DFT results

Yb2SiO4 (space group Fddd) by r2SCAN meta-GGA -> mass per unit volume 7.79 g/cm³, cohesive energy 6.08 eV per atom, D(E_F) 0.17 per eV per atom
trigonal lithium cadmium iron fluoride LiCdFeF6 (space group P-31c) by r²SCAN+U -> mass per unit volume 4.43 g/cm³, E_compound − E_competing phases -7 meV per atom